DFT results

- two H sitting in one O vacancy of amorphous InGaZnO4, site average: HSE06 (remark: a learned potential made the glass; not checked against measurements; the RPA puts such levels lower in energy; some of its traps are shallow in r2SCAN, and may ionise in a larger cell) transition level ε(0/2+) measured down from the CBM -0.58 eV, EC − ε(+2/0) after any downhill hop in each charge state -0.49 eV